Computed values

hexagonal BaAlSi (barium aluminum silicide) in P63/mmc by DFT (PBEsol) → ωln 14.1 meV, λL (clean limit) 71 nm, clean-limit coherence length 195 nm, Fermi-surface variation of the superconducting energy gap Δ 40 %, product λ⟨ω²⟩ of EPC constant and mean square phonon frequency 183 meV²
Cd5S4Br2 in P-4m2 by HSE06+D3 → calculated min. direct gap 2.53 eV, volumetric mass density 4.83 g/cm3, decomposition energy (negative if stable) 21 meV/atom
hexagonal Na2CS3 in P-62m by r²SCAN, static, by perturbation theory → static powder SHG coefficient 7.21 pm/V, max. static d_eff (all polarizations parallel) 10.45 pm/V
tetragonal BaPdSi3 (barium palladium silicide) in I4mm by PBEsol with the coupling to phonons → linear specific heat coefficient 5.99 mJ/(mol K²)
rhombohedral In6MoO12 (indium molybdenum oxide) in R-3, temperature: 300 by r2SCAN meta-GGA → 4-phonon to total scattering rate ratio for heat-carrying modes (phonon BTE, r2SCAN, 300 K) 9 %, Λ50 at 300 K (phonon BTE, r2SCAN) 11.8 nm
cubic MgCuGe (magnesium copper germanide) in F-43m by r²SCAN, from the optical spectrum → intraband plasma frequency 7.10 eV
CsPd3HgO2 in R-3m by r2SCAN meta-GGA → E_f -0.6 eV per atom
orthorhombic Cu3Ge by DFT (PBE) → volumetric mass density 8.48 g/cm3, decomposition energy (negative if stable) -3 meV/atom, cohesive energy 3.58 eV per atom, total density of states (TDOS) at EF 0.28 per eV per atom
rhombohedral YSbBr6 in R3 by r2SCAN meta-GGA → electronic dielectric permittivity εel (r2SCAN meta-GGA) 4.20
monoclinic MgZnSi2O6 in P21/c by r2SCAN meta-GGA → E_f -2.8 eV per atom
rhombohedral ZnZrO3 (zinc zirconium oxide) in R3c by r2SCAN meta-GGA (remark: without LO-TO splitting) → highest-frequency Γ mode without LO–TO splitting 737 1/cm
AgSiAsTe in Pca21 by at 0 K, r²SCAN → largest linear electro-optic coefficient at constant strain 3.82 pm/V, maximum clamped electro-optic figure of merit n³r 155.1 pm/V, maximum clamped electro-optic figure of merit n³r/ε (ε along the field) 11.19 pm/V
hexagonal Na3TeF in P63/mmc by r2SCAN meta-GGA → high-frequency dielectric constant ε∞ 3.75, lowest optical phonon frequency 58 1/cm, maximum zone-center phonon frequency with LO-TO splitting 322 1/cm, frequency ω for in-phase motion of sodium and its periodic copies 170 1/cm
NaPF6 in P1 by r²SCAN+rVV10 → net magnetic moment μ 0.0 μ_B/atom
monoclinic La3B2N3 in Cm by r2SCAN meta-GGA → E_f -1.3 eV per atom
monoclinic NaMoO2(PO4) in P21/c by r2SCAN meta-GGA (remark: without LO-TO splitting) → highest-frequency Γ mode without LO–TO splitting 1188 1/cm